Computed values

With r²SCAN, we obtain for SiSn (P6₃mc, no. 186) a ΔE relative to P3m1 of 14.06 meV/atom.